K5AgO2Te (P4/mmm) by MACE-MPA-0 (machine-learned potential) -> E_form -1.08 eV/atom
GaAl4As3Sb2 (R3m) by PET-OMAD-S (machine-learned potential) -> E_form -0.27 eV/atom
RbLiCd3O4 (Cm) by PBEsol+D3 (remark: doubtful: it includes the strain energy of another functional's geometry) -> E_form -1.27 eV/atom
Ta2V2CN (Imm2) by PET-OMat-S (machine-learned potential) -> E_form -0.61 eV/atom
PdPt5 (C2/m) by PET-OMat-S (machine-learned potential) -> E_form -0.02 eV/atom
BaSrMgIn (F-43m) by optB86b-vdW (remark: doubtful: it includes the strain energy of another functional's geometry) -> E_form -0.29 eV/atom
LuTaN2O (Ima2) by PBEsol -> E_form -1.97 eV/atom
Be5Cu (F-43m) by LDA -> E_form -0.07 eV/atom
WCuAl (Fmmm) by SevenNet-0 (machine-learned potential) (remark: doubtful: it relaxed to a cell whose proportions differ from the given one's by over 8%) -> E_form -0.04 eV/atom
ZrSiCSn (P3m1) by MACE-MPA-0 (machine-learned potential) -> E_form 0.41 eV/atom
Co3PdNi8 (C2/m) by HSE06 (remark: doubtful: the cell isn't fully relaxed) -> E_form -0.18 eV/atom
Na2MoOBr5 (I4mm) by r2SCAN (remark: not the ground state; doubtful: it relaxed to a cell whose proportions differ from the given one's by over 8%) -> E_form -1.39 eV/atom
Mg5CdO6 (P-3m1) by PBEsol -> E_form -2.46 eV/atom
MgAlSiN3 (P21) by r2SCAN -> E_form -1.46 eV/atom
La2YCd3 (P-3m1) by r2SCAN -> E_form -0.38 eV/atom
B5N3P2 (Imm2) by PET-MAD-S 1.6 (machine-learned potential) -> E_form -0.58 eV/atom
Mg2AgZnHg2 (C2/m) by PBEsol -> E_form -0.12 eV/atom
ZnY2O4 (Cmcm) by PBEsol -> E_form -2.76 eV/atom
SrPtP (P63/mmc) by PET-OMAD-S (machine-learned potential) -> E_form -1.13 eV/atom
CdLaAg2 (R-3m) by LDA -> E_form -0.26 eV/atom
HfAuZn2 (F-43m) by LDA -> E_form -0.33 eV/atom
Sr2PdSe (R-3m) by r2SCAN -> E_form -1.36 eV/atom
Zn5S2Te3 (I-4m2) by LDA -> E_form -0.54 eV/atom
SnGeSc2S5 (R3m) by LDA (remark: doubtful: it includes the strain energy of another functional's geometry) -> E_form -1.23 eV/atom